Simulation summary

orthorhombic CrTeI [Imma, No. 74]
functional: r2SCAN+rVV10
maximum local magnetic moment: 3.27 Bohr magnetons
saturation magnetization: 0.40 T
modulus of the electron spin polarization P(EF): 91 %
lowest energy among non-FM spin configurations, referenced to FM: 29.7 meV per magnetic atom

tetragonal BaNi4Si4 [I4/m, No. 87]
functional: DFT (r2SCAN)
crystal density: 5.88 g/cm³
signed distance to the hull of all other phases (positive above): 70 meV per atom
cohesive energy (E_coh): 4.84 eV atom⁻¹
DOS at the Fermi level: 0.49 per eV per atom

orthorhombic Li2BO2F [Pmc21, No. 26], wavelength: 1064
functional: at 1064 nm, r2SCAN carried to HSE06's gap by Miller's rule
maximum phase-matched effective nonlinear coefficient at 1064 nm: 0.55 pm/V
d_eff²/n³ for phase-matched SHG at 1064 nm: 0.09 pm²/V²
powder d_eff (λ = 1064 nm): 0.40 pm/V
largest second-harmonic d coefficient for all-parallel polarisations at a fundamental wavelength of 1064 nm: 0.62 pm/V

orthorhombic LiScCo2Ga2 [Cmc21, No. 36]
functional: DFT (PBEsol)
V/N: 13.9 Å³/atom

Hf2OS [P63/mmc]
functional: DFT (PBE)
crystal density: 11.65 g/cm³
signed distance to the hull of all other phases (positive above): 411 meV per atom
cohesive energy (E_coh): 6.40 eV atom⁻¹
DOS at the Fermi level: 0.36 per eV per atom

orthorhombic OsCuAl2 [Cmme, No. 67]
functional: DFT (r2SCAN)
ΔEf: -0.40 eV atom⁻¹

tetragonal LiIrSn4 [I4/mcm, No. 140]
functional: DFT (PBE)
ΔEf: -0.29 eV atom⁻¹

tetragonal RhIrBeAl [I4/mmm, No. 139]
functional: DFT (r2SCAN)
shear modulus of elasticity: 130 GPa
Young's modulus: 329 GPa

tetragonal ScMn2Ga3 [P4/mmm, No. 123]
functional: DFT (r2SCAN)
crystal density: 6.46 g/cm³
signed distance to the hull of all other phases (positive above): 69 meV per atom
cohesive energy (E_coh): 3.50 eV atom⁻¹
DOS at the Fermi level: 0.42 per eV per atom

monoclinic hafnium trisulphide [P21/m, No. 11]
functional: r2SCAN+D4
V/N: 20.7 Å³/atom

U2PS [R-3m]
functional: DFT (r2SCAN)
V/N: 22.5 Å³/atom

cubic CsLaCo2O6 [Fm-3m, No. 225]
functional: DFT (r2SCAN)
magnetic moment: 0.64 Bohr magnetons per atom